First-principles data

[HSE12] Cu3Ag in I4/mmm: average DOS within approximately ±0.2 eV of the Fermi level = 0.218 states/eV per atom, mean Fermi speed = 14.66 10⁵ m/s
[MACE-MPA-0 (machine-learned potential)] GeSi10C in P3m1: lowest zone-center optical phonon frequency (negative if imaginary) = 58.47 cm^-1
[DFT-PBEsol] CoPdZn2N in P4/mmm: volume = 12 Å³/atom
[DFT-HSE06] Pd9Ag2Au in P-3m1: ΔE_f = -0.1 eV/atom
[DFT (LDA)] MgC2 in C2/m: computed min. direct gap = 3.431 eV
[DFT-r2SCAN] Sn3As4 in P-43m: ΔE_f = -0.1 eV/atom
[DFT-PBEsol] Sc2IrCu in Fm-3m: compression modulus = 138 GPa
[DFT-HSE06] Pb5SiC2 in R3m: average DOS within approximately ±0.2 eV of the Fermi level = 0.212 states/eV per atom